ωB97M-V//PBE0-D3(BJ) gives the gas-phase reaction MoO2 → MoO + O (remark: not checked against measurements) a reaction enthalpy at 298 K of 614.0 kJ/mol.
rev-vdW-DF2//PBE0-D3(BJ) gives the gas-phase reaction cyclo[C(CH3)CH2CH2CHCHCH] → cyclo[C(CH2)CH2CHCHCHCH] + H2 (remark: not checked against measurements) a reaction enthalpy at 298 K of 100.7 kJ/mol.
ωB97M(2)//PBE0-D3(BJ) gives the gas-phase reaction Al(N(CH3)2)F2 → Al(N(CH3)2)F + F (remark: not checked against measurements) a reaction enthalpy at 298 K of 648.6 kJ/mol.
ωB97M(2)//PBE0-D3(BJ) gives the gas-phase reaction Rh(acac)(chd) + NH3 → Rh(NH2)(chd) + Hacac (acac: acetylacetonato, chd: 1,3-cyclohexadiene) (remark: not checked against measurements) a reaction enthalpy at 298 K of 142.8 kJ/mol.
CCSD(T)//PBE0-D3(BJ) predicts that the gas-phase reaction SbH3 → SbH + H2 (remark: not checked against measurements) has a reaction enthalpy at 298 K of 99.1 kJ/mol.
r2SCAN-D4//ωB97X-D3(BJ) predicts that SiH2I2 + Si2H6 → SiH3SiHI2 + SiH4 (silylation, gas phase) (remark: not checked against measurements) has an enthalpy of reaction at 298 K of -7.9 kJ/mol.
r2SCAN-D4//PBE0-D3(BJ) gives the gas-phase reaction CH3F → CHF + H2 (remark: not checked against measurements) a reaction enthalpy at 298 K of 388.3 kJ/mol.
r2SCAN-D4//ωB97X-D3(BJ) gives the gas-phase reaction Ru(C2H5)Cp(CO) + Si(NH2)4 → RuH(NHSi(NH2)3)(C2H5)Cp(CO) (second reactant: a molecular model of an amino group; surface modeled: silicon nitride) (remark: not checked against measurements; a species has a lower, rearranged form) an enthalpy of reaction at 298 K of 51.2 kJ/mol.